{"formula": "In3Ga5Se5S3", "sg": "P3m1, #156", "case": "(0001) biaxial strain, ε∥ = +1.5%, ε⊥ = 0", "xc": "HSE06+D3(BJ)", "computed lowest direct band-gap energy E_dir [eV]": 1.361, "E_strain [meV/atom]": 4.183, "average of the two in-plane principal stresses (tension taken as positive) [GPa]": 1.789}
{"formula": "TiWCrC3", "sg": "P3m1, #156", "xc": "HSE06", "K0 [GPa]": 289}